Simulation summary

- the aqueous oxidation of the Si-H bond of Si(SiH3)(NH2)(OH)-H (a cluster model of silicon with nitrogen) by HO2⁻, 3 further explicit waters, etchant at 1 mol/L, multistep oxidation: B3LYP-D4/C-PCM (remark: this method missed its lab check; probably overstates the barrier, as another protonated group would leave first; B3LYP-D4 and ωB97M-V disagree, so the saddle may be misplaced) Gibbs energy rise at 25 °C (between the two points that set ωB97M-V's barrier) 27.5 kJ/mol
- loss of one I atom from adsorbed MoO$_2$I$_2$ to the Mo(110) surface, leaving MoO$_2$I* and I*, at an aluminum precoverage of 14.3 atoms per nm², supercell area of 1.12 nm²: harmonic transition-state theory on r2SCAN+rVV10//rev-vdW-DF2 (remark: the same calculation in rev-vdW-DF2 missed its lab check on clean surfaces' barriers; may be too fast, as any rise to the separated fragments isn't counted) log10 of the reaction probability per collision from the gas (300 °C) 0.0
- Si, $\mathrm{Au_{Si}}$-$\mathrm{Ga_{Si}}$ complex, ground-state configuration in each charge state: DD-r2SCAN relaxation volume (charge +1, Fermi level at the valence band top) 6.3 Å³, relaxation volume (charge +1, Fermi level at the conduction band bottom) 3.5 Å³, slope of the formation energy with tensile biaxial strain in the (001) plane (charge +1, Fermi level at the valence band top, minimum over orientations) -58 meV/%, slope of the formation energy with tensile biaxial strain in the (001) plane (charge +1, Fermi level at the valence band top, maximum over orientations) -30 meV/%, slope of the formation energy with tensile strain under uniaxial stress along [110] (charge +1, Fermi level at the valence band top, minimum over orientations) -55 meV/%, slope of the formation energy with tensile strain under uniaxial stress along [110] (charge +1, Fermi level at the valence band top, maximum over orientations) 0 meV/%
- vacancy-compensated Tb-doped Hf$_{0.5}$Zr$_{0.5}$O$_2$ (monoclinic, P21/c) with 18.8% Tb on cation sites and 4.69% vacancies on O sites, zero stress, one Hf$_{13}$Zr$_{13}$Tb$_6$O$_{61}$ special quasirandom structure (SQS): DFT-r2SCAN (remark: not checked against measurements) mean optical permittivity 4.51
- cubic ScAl (Pm$\bar{3}$m), vacancy-assisted Pt migration, replacing scandium, with a scandium-site vacancy as its partner: RPBE on r2SCAN geometries (remark: not checked against measurements; the whole cell distorts, so it may depend on the cell's size; an upper bound; activation energies built on it missed their lab check) migration barrier (in all three dimensions) 0.98 eV, top of the highest hop in which the guest moves (above the lowest guest-vacancy pair) 0.88 eV
- a single Si adatom on W(211): RPBE (remark: the same calculation in r2SCAN+rVV10 missed its lab check on barriers) hopping diffusion barrier in the easiest direction 0.572 eV, hopping diffusion barrier in the second easiest direction 1.629 eV, barrier for exchange with a surface atom 2.205 eV
- Ga$_2$O$_3$ (amorphous), O atom (bonded to 3 Ga; 3.63 Å from the defect) at interstitial H (charge -1; as a hydroxyl; nearest metals Ga at 2.3 Å, Ga at 2.3 Å, Ga at 2.4 Å, Ga at 2.5 Å and Ga at 2.9 Å): HSE06 on r2SCAN geometries (remark: such values missed their lab check; a learned potential made the glass; metals trap two of the electrons; includes a lasting rearrangement of the glass) quadrupole coupling C_Q of ¹⁷O 5.72 MHz
- reaction Pt(CH3)2(cod)* → Pt(CH2)(CH3)(cod)* + H* on Pt(111), cod: 1,5-cyclooctadiene: r2SCAN+rVV10//rev-vdW-DF2 (remark: the same calculation in rev-vdW-DF2 missed its lab check; it probably has a faster way to split) activation barrier from the adsorbed reactant 0.72 eV, energy of the transition state relative to the gas-phase reactant -1.95 eV
- InAs, $\mathrm{Gd_{In}}$, zero net charge: HSE06 (partly with r2SCAN force constants) + T-matrix and Boltzmann transport (remark: the same calculation in r2SCAN missed its lab check) threshold defect concentration (lowering the lattice thermal conductivity at 300 K by 10%) 4.2e+18 cm⁻³, threshold defect concentration (lowering the lattice thermal conductivity at 300 K by 50%) 1e+20 cm⁻³
- GaN, $\mathrm{Sn_{Ga}}$-$\mathrm{V_{N}}$ complex, charge +1, spin 1/2, about C1 symmetry, nucleus: Ga with 4 N at 1.93 to 1.95 Å, 6.51 Å from the atom with the most spin: DD-PBE0 on HSE06 geometries quadrupole coupling eQVzz/h of ⁶⁹Ga -5.25 MHz, net spin on the atom (in its Voronoi cell) 0.006 electrons
- CH2CH2OH adsorbed on Rh(111) precovered with 1.9 (EtCp) per nm², 1.57 nm² cell: rev-vdW-DF2 (remark: this method missed its lab check on clean surfaces) formation energy (against CH4(g), H2O(g) and H2(g)) 1.58 eV
- gaseous Nb(NtBu)Br, name: bromo(tert-butylimido)niobium: binary-encounter-Bethe (BEB) theory on G0W0 levels//ωB97X-D3(BJ) (remark: not checked against measurements) peak total electron-impact ionization cross section 24.7 Å², electron energy at the peak of the ionization cross section 67 eV